Simulation summary

Within PBEsol on HSE06 geometries, a substitutional Sc impurity at the Hf site adjacent to a substitutional Ta impurity at the Hf site (Sc<sub>Hf</sub>–Ta<sub>Hf</sub>) in ferroelectric orthorhombic hafnium dioxide (charge +1, spin 1/2, about C1 symmetry) (remark: the electron may be partly the host's own) is found to have a total spin population on the Hf atoms of -0.03 electrons, a total spin population on the O atoms of 1.04 electrons, a total spin population on the Sc atoms of -0.01 electrons and a total spin population on the Ta atoms of 0.00 electrons.